gas-phase reaction SnCl4 + H2O → SnCl3(OH) + HCl by ωB97M-V//PBE0-D3(BJ) (remark: not checked against measurements) → heat of reaction at 298 K (ΔH, negative if exothermic) 54.8 kJ mol⁻¹, reaction Gibbs free energy at 298 K and 1 bar 46 kJ mol⁻¹, reaction Gibbs free energy at 500 K and 1 bar 41 kJ mol⁻¹, reaction Gibbs free energy at 700 K and 1 bar 35 kJ mol⁻¹
a-GaZnO (Ga:Zn = 1:1), Ga atom (bonded to 4 O at 1.80 to 1.91 Å), defect-free quenched configuration #2 by r2SCAN with semicore states (remark: such values missed their lab check; a learned potential made the glass) → ⁷¹Ga quadrupolar coupling constant C_Q -23.5 MHz
Al7BN8 [Cm, #8], Ru dopant on a B site (Ru(B)), chemically ordered alloy by r2SCAN with HSE06 band edges (remark: a charge may not be stable) → q_max (stable charge states) 3 e
methylated amorphous SiO2 (a model of SiOCH), with 2.8 Si-CH3 and 1.4 OH per nm², TiI4 adsorbed, 1.45 nm² cell by HSE06-D3(BJ)//r2SCAN+rVV10 (remark: not checked against measurements; one patch of a glass that a learned potential made; the slab may have a lower form) → adsorption energy for molecular (undissociated) adsorption, negative if favourable -0.92 eV
reaction HI* → H* + I* on Al-terminated θ-CuAl2(001) precovered with 10.9 F per nm², 1.46 nm² of surface per periodic cell by optB88-vdW//rev-vdW-DF2 (remark: the same calculation in rev-vdW-DF2 missed its lab check on clean surfaces' barriers; the layer has a lower arrangement that the search missed; the surface itself rearranges; counts from the reactant's rearranged layer; the top may be too high, as its layer is in a higher form than the reactant's; the search may have missed a lower arrangement of the layer; may include a further rebuilding of the surface; only an estimate, as no saddle converged; the top lies below the separated reactants or products) → ΔEa,app (covered − clean), with gas-phase reference states 0.23 eV
the gas-phase dissociation In(NCO)2 → In(NCO) + NCO by r2SCAN-D4//ωB97X-D3(BJ) (remark: not checked against measurements) → bond cleavage energy at 0 K 1.82 eV
TiN(100) (clean surface), RuO4 adsorbed on a full inhibitor layer of butanal (bound by butanal → C4H7O* + ½ H2; 5.6 per nm²), at a gas pressure of 10 Pa, in a 1.78 nm² simulation cell by transition-state theory on optB88-vdW//r2SCAN+rVV10 (remark: not checked against measurements; each molecule is taken to wait as the bound ion; the adsorbed precursor is ionized, so this holds only at about one per cell; with estimated vibrations) → log10 of the equilibrium fractional coverage by the intact molecule at 250 °C, ignoring reactions -1.6
EtSH adsorbed on Si(111), with one Cl on each top Si atom, coverage 0.87 per nm², intact by r2SCAN+rVV10 (remark: not checked against measurements) → binding energy to the surface (negative if bound) -0.26 eV
amorphous Si3N4 with 4.3 NH2 and 4.3 NH per 100 Å² of surface, reaction N-H* + SiH4 → N-SiH3* + H2, at a gas pressure of 10 Pa, in a 1.16 nm² simulation cell by transition-state theory on rev-vdW-DF2//r2SCAN+rVV10 (remark: this method missed its lab check on sticking probabilities; its edge-sharing tetrahedra may be unusually reactive; one patch of a glass that a learned potential made; the saddle may be that of another motion; the slab has a lower form) → base-10 logarithm of the per-site net rate in s⁻¹ at 150 °C, assuming no competing reactions -13.2, base-10 logarithm of the per-site net rate in s⁻¹ at 250 °C, assuming no competing reactions -10.5, base-10 logarithm of the per-site net rate in s⁻¹ at 350 °C, assuming no competing reactions -8.7, base-10 logarithm of the per-site net rate in s⁻¹ at 450 °C, assuming no competing reactions -7.4
substrate-free 1L 2H-MoS2 with one Ti adatom by r2SCAN+rVV10 → equilibrium charge state at midgap 0.00 e
gas-phase dissociative electron attachment e⁻ + ZrCp2Cl → ZrCpCl⁻ + Cp by r2SCAN-D4//ωB97X-D3(BJ) (remark: not checked against measurements; a ground state's spin is unsure) → thermochemical onset at 0 K 3.38 eV
gas-phase dissociation Ir(hfac)(C2H4)2 → Ir(hfac)(C2H4) + C2H4, hfac: hexafluoroacetylacetonato by r2SCAN-D4//ωB97X-D3(BJ) (remark: not checked against measurements) → bond cleavage energy at 0 K 2.47 eV
a-InGaZnO4, O atom (bonded to 1 In and 2 Ga; 2.66 Å from the defect) at an O vacancy holding two H (charge +2; as one H on metal and a hydroxyl; the missing O was bonded to 1 In, 1 Ga and 1 Zn; nearest metals Zn at 1.9 Å, Ga at 2.0 Å, In at 2.5 Å, Ga at 2.7 Å and Ga at 3.1 Å) by LAK on r2SCAN geometries (remark: such values missed their lab check; a learned potential made the glass) → NQCC C_Q for ¹⁷O 4.51 MHz
gas-phase reaction Si(OCH3)3(CH2CH2CH3) + SiH3OH → Si(OCH3)2(OSiH3)(CH2CH2CH3) + CH3OH, second reactant: a molecular model of a lone silanol, in its smallest model; surface modeled: silica by ωB97X-D3(BJ) → r_Si–O (new bond in product 1) 1.63 Å, Mayer bond order (MBO) of the newly formed Si–O bond in the first product 1.15, q(Si) at the reaction center of product 1 (Hirshfeld) 0.52 e, H–O internuclear separation for the new bond in the second-listed product 0.96 Å, Mayer bond order of the new H-O bond in the second product 0.98
a-InZnO (In:Zn = 1:3), O atom (bonded to 1 In and 4 Zn; to 1 In and 3 Zn without the defect; 3.36 Å from the defect) at an O vacancy (charge +2; the missing O was bonded to 2 In and 2 Zn; nearest metals In at 1.6 Å, Zn at 2.8 Å, In at 2.8 Å, Zn at 3.2 Å and Zn at 3.2 Å) by LAK on r2SCAN geometries (remark: such values missed their lab check; a learned potential made the glass; includes a lasting rearrangement of the glass) → NQCC C_Q for ¹⁷O 2.17 MHz
a free-standing (101) film of 4 cation layers cut from anatase (I41/amd) TiO2, 2×1 cell, with 2 × (O replaced by 2 F) on each face per 39 Å² cell by r2SCAN+rVV10 (remark: not checked against measurements; the k-mesh can miss a band edge) → ionization energy averaged over both surfaces 9.60 eV, electron affinity χ (two-surface average) 6.76 eV, computed band gap (counting any surface states) 2.9 eV